Ag₂Cu₃Pt (P-3m1) by HSE => frequency of the lowest Γ-point optical mode (negative values denote imaginary frequencies) 39.29 cm⁻¹